Simulation summary

Crystal; Space group; System; Method; Remark; Result
monoclinic RhCs4O4(0 1 0) slab; C2/m; 13.2 Å thick film; r2SCAN+D3(BJ)-ATM; -; ionization energy 3.49 eV
Fe2S3N; Pm; -; PBEsol; -; bulk modulus 193 GPa
hexagonal Al3Cu2PtZr3(10-10) slab; P-62m; 5.7 Å thick film; HSE12s; -; calculated band gap 0.00 eV
monoclinic SnLa2SrO6; P21/c; -; HSE06; -; calculated band gap 3.44 eV
Ca5Au4Ge; P4/mmm; -; PBEsol; -; lowest optical phonon at the zone centre (negative if imaginary) 34.90 cm⁻¹
trigonal Zn4Hg2S3Se3; P3m1; Cd dopant on a Hg site (Cd_{Hg}) (site 2 of 2), 1 in every 8 substituted; HSE06; -; substitution energy -1.04 eV
triclinic Y6SbP2Se3; P-1; C dopant on a P site (C_{P}), 1 in every 6 substituted; HSE06; -; density of states within about 0.4 eV of the Fermi level 0.258 states/eV per atom
monoclinic ordered Zr0.25Ti0.75PtSi; Pm; neutral Ti vacancy (V_{Ti}) (site 1 of 3), supercell size: 24 atoms; r2SCAN+SOC; -; density of states within about 0.4 eV of the Fermi level 0.493 states/eV per atom
tetragonal CuIrCa2N; P4/mmm; neutral Ir vacancy (V_{Ir}), vs. pure elements, 30 atoms/cell; r2SCAN+SOC; doubtful: it includes the strain energy of another functional's geometry; defect formation energy 2.38 eV
rhombohedral PdPt2RhSc4; R-3m; neutral Sc vacancy (V_{Sc}) (next to 3 Pd, 4 Pt and 1 Rh), supercell size: 32 atoms; r²SCAN; -; "mean outward shift of the defect site's first shell of neighbours 0.103 Å; largest shift of a host atom 0.133 Å"
tetragonal ordered CsCdBr2.5Cl0.5; I4/mmm; -; LDA; -; calculated band gap 0.61 eV
monoclinic Co2La2Mg3(1 0 0) slab; C2/m; 9.9 Å thick film; MACE-MPA-0 (machine-learned potential); -; surface energy 0.58 J/m2
trigonal AgCo2Rh; P3m1; Ni dopant on a Co site (Ni_{Co}) (next to 9 Co and 3 Rh), 1 in every 18 substituted; r²SCAN; -; "spin polarisation near the Fermi level -47.19 %; net spin moment of the cell 39.26 μB; largest spin moment on one atom 2.135 μB"
monoclinic PtHf2Se4TeS; Cm; -; rev-vdW-DF2; -; calculated band gap 0.25 eV
monoclinic Y3Ge2Si2(0 0 1) slab; C2/m; 20.0 Å thick film; HSEsol; -; work function 2.97 eV
CrGeO4; I41md; -; PBEsol; -; lowest optical phonon at the zone centre (negative if imaginary) 158.8 cm⁻¹